DFT results

r2SCAN+rVV10 gives RbGa2Bi2 (#139) a quadrupole coupling size (Ga) of 8.49 MHz, a highest NQR line (Ga) of 4.24 MHz, a field gradient Vzz (Bi) of -12.1 ×10²¹ V/m², a field gradient's asymmetry (Bi) of 0.00, a quadrupole coupling size (Bi) of 124 MHz and a highest NQR line (Bi) of 20.6 MHz.

r2SCAN meta-GGA gives TiRuPtCu (#47) a quadrupole coupling size (Ru) of 93.8 MHz, a highest NQR line (Ru) of 26.8 MHz, a field gradient Vzz (Cu) of -1.52 ×10²¹ V/m², a field gradient's asymmetry (Cu) of 0.21, a quadrupole coupling size (Cu) of 8.07 MHz and a highest NQR line (Cu) of 4.07 MHz.

r2SCAN meta-GGA predicts that BaZn6Ga12 (#166) has a quadrupole coupling size (Zn) of 7.02 MHz and a highest NQR line (Zn) of 1.90 MHz.

r2SCAN meta-GGA predicts that Nb2NiB2 (Cmmm) has a quadrupole coupling size (Ni) of 13.9 MHz, a highest NQR line (Ni) of 7.11 MHz, a field gradient Vzz (B) of 0.13 ×10²¹ V/m², a field gradient's asymmetry (B) of 0.67, a quadrupole coupling size (B) of 0.130 MHz and a highest NQR line (B) of 0.070 MHz.

r2SCAN meta-GGA predicts that HfRu4Sn3 (#139) has a quadrupole coupling size (Ru) of 7.59 MHz and a highest NQR line (Ru) of 2.17 MHz.

r2SCAN meta-GGA gives Ba2Ga2Al3 (#12) a quadrupole coupling size (Ga) of 31.9 MHz and a highest NQR line (Ga) of 16.0 MHz.

r2SCAN+rVV10 predicts that Tl2CeBr6 (#148) has a quadrupole coupling size (Br) of 27.2 MHz and a highest NQR line (Br) of 13.8 MHz.

r2SCAN meta-GGA gives SrPtZnGa (#160) a quadrupole coupling size (Zn) of 25.2 MHz, a highest NQR line (Zn) of 7.56 MHz, a field gradient Vzz (Ga) of 14.0 ×10²¹ V/m², a field gradient's asymmetry (Ga) of 0.00, a quadrupole coupling size (Ga) of 57.9 MHz and a highest NQR line (Ga) of 29.0 MHz.

r2SCAN+rVV10 gives LiCa2LaTe4 (#10) a quadrupole coupling size (La) of 23.0 MHz and a highest NQR line (La) of 4.93 MHz.

r2SCAN meta-GGA gives ZrCuSiAs (P4/nmm) a quadrupole coupling size (Cu) of 8.70 MHz, a highest NQR line (Cu) of 4.35 MHz, a field gradient Vzz (Si) of -5.38 ×10²¹ V/m², a field gradient's asymmetry (Si) of 0.00, a field gradient Vzz (As) of 10.3 ×10²¹ V/m² and a field gradient's asymmetry (As) of 0.00.

r2SCAN+rVV10 predicts that InOCl (#59) has a quadrupole coupling size (O) of 1.89 MHz, a highest NQR line (O) of 0.558 MHz, a field gradient Vzz (Cl) of -10.8 ×10²¹ V/m², a field gradient's asymmetry (Cl) of 0.29, a quadrupole coupling size (Cl) of 21.3 MHz and a highest NQR line (Cl) of 10.8 MHz.

r2SCAN meta-GGA gives Hf2V3Rh (#166) a quadrupole coupling size (V) of 1.22 MHz, a highest NQR line (V) of 0.240 MHz, a field gradient Vzz (Rh) of 0.36 ×10²¹ V/m² and a field gradient's asymmetry (Rh) of 0.00.